DFT results

| Formula | Space group | Case | Method | Remark | Result |
|---|---|---|---|---|---|
| rhombohedral Pb2HfNbO6 | R3m, No. 160 | - | PBEsol | - | volume 14 Å³/atom |
| tetragonal SrRhGe3 | I4mm, No. 107 | P = 5 GPa | r2SCAN | - | lattice constant a 4.378 Å; lattice constant c 9.987 Å; density 7.086 g/cm³; mean distance to the nearest neighbour 2.575 Å; shortest distance from Ge to its first shell of neighbours 2.392 Å; longest distance from Ge to its first shell of neighbours 2.677 Å |
| orthorhombic Li6TePo2 | Immm, No. 71 | - | LC-ωPBE | - | calculated band gap 7.0 eV |
| orthorhombic ordered Al0.75In0.25O | Amm2, No. 38 | - | HISS | - | volume 14 Å³/atom |
| Fe2PdAl3 | P-3m1 | - | HSE06 | - | elastic Debye temperature 624.0 K |
| RuCuZn2 | P4/mmm | - | HSE06 | - | elastic Debye temperature 409.7 K |
| GeS2O8 | C2/m | - | rVV10 | - | calculated band gap 3.1 eV |
| triclinic MgBeSn2P2As2 | P1, No. 1 | (001) plane strained biaxially by +3%, remaining dimensions unchanged | HSE06 | - | calculated smallest direct gap 1.317 eV; energy relative to the unstrained cell 17.88 meV/atom; mean in-plane stress, positive in tension 3.832 GPa |
| Hf3SnO8 | P-43m | - | r2SCAN | doubtful | mean lattice thermal conductivity at 300 K 3.724 W/(m K); mean lattice thermal conductivity at 300 K with a single isotope of each element 3.731 W/(m K) |
| rhombohedral Mg2SnSiO6 | R3, No. 146 | - | mBJ | - | electron effective mass 0.48 m_e |
| cubic TaRuNiAl | F-43m, No. 216 | - | WC | doubtful: the average over energy may be far from the value at the Fermi level itself, and can even change the other way | density of states within about 0.2 eV of the Fermi level 0.823 states/eV per atom |
| Be2F3I | Cm | - | vdW-DF3-opt1 | - | volume 19 Å³/atom |
| tetragonal CuHf2P3 | P-4m2, No. 115 | - | PET-OMat-S (machine-learned potential) | - | lowest optical phonon at the zone centre (negative if imaginary) 49.89 cm⁻¹ |
| tetragonal PtCu2In | I-4m2, No. 119 | - | HSEsol+SOC | - | calculated band gap 0.0 eV |
| trigonal PtAu2 | P-3m1, No. 164 | - | PBEsol | - | density of states within about 0.2 eV of the Fermi level 0.405 states/eV per atom; mean Fermi velocity 8.328 10⁵ m/s |
| RbVOBr3Cl | P1 | - | HSE06 | - | volume 32 Å³/atom |